DFT-r2SCAN gives tetragonal BaPd4Sb4 in I4/m, no. 87 a net magnetic moment of 0.00 μB/atom.

DFT-r2SCAN predicts that orthorhombic Y3AlPo6 in Cmc21, no. 36 has a net magnetic moment of 0.00 μB/atom.

r2SCAN+rVV10 gives orthorhombic KNaSrHgSbAs in Pmc21, no. 26 a net magnetic moment of 0.00 μB/atom.

DFT-r2SCAN gives orthorhombic Cs4Al2O5 in Pnma, no. 62 a net magnetic moment of 0.00 μB/atom.

DFT-r2SCAN gives Ac2Rh3PdGe4 in P-4m2 a net magnetic moment of 0.00 μB/atom.

DFT-PBEsol predicts that tetragonal Ca2MgB2N4 in I-42d, no. 122 has a net magnetic moment of 0.00 μB/atom.

DFT-r2SCAN gives orthorhombic manganese silicon nitride in Pna21, no. 33 a net magnetic moment of 0.00 μB/atom.

DFT-r2SCAN gives orthorhombic CsAsO3 in Cmce, no. 64 a net magnetic moment of 0.00 μB/atom.

DFT-r2SCAN predicts that monoclinic SrCa6Pd3O12 in C2, no. 5 has a net magnetic moment of 0.00 μB/atom.

r2SCAN+U gives monoclinic Li3Cr(PO4)2 in C2/m, no. 12 a net magnetic moment of 0.00 μB/atom.

DFT-r2SCAN gives trigonal CaZn7O8 in P3m1, no. 156 a net magnetic moment of 0.00 μB/atom.

DFT-r2SCAN gives triclinic Be12GeB6 in P1, no. 1 a net magnetic moment of 0.00 μB/atom.